rhombohedral Ba3 Ni1 O4 (R-3, no. 148) by HSE06 hybrid DFT -> ΔEf -2.28 eV atom⁻¹